Simulation summary

Compound	Case	Theory	Remark	Si 2p3/2 XPS peak position on a binding-energy scale zeroed at the adsorbate-free surface's vacuum level and calibrated with one measured line [eV]	ΔBE(Si 2p3/2) vs. the substrate peak [eV]	Si 2p3/2 core-level shift excluding final-state screening, relative to the same line of the substrate [eV]	Final-state relaxation term in BE(Si 2p3/2) − BE(substrate Si 2p3/2) [eV]
Si(100)-p(2×2) (clean, buckled dimers)	surface Si atom (bonded to 3 Si, and to C of the adsorbate; 0.2 Å below the adsorbate-free surface's top heavy atom; one of 2 alike) beside reacted InMe3 (split into CH3In (on Si) and 2 × CH3 (on Si)), surface coverage 0.85 nm⁻²	r2SCAN ΔSCF on r2SCAN+rVV10 geometries	its lab check passed, but had no case like this; other products may be lower	104.41	0.16	-0.04	0.20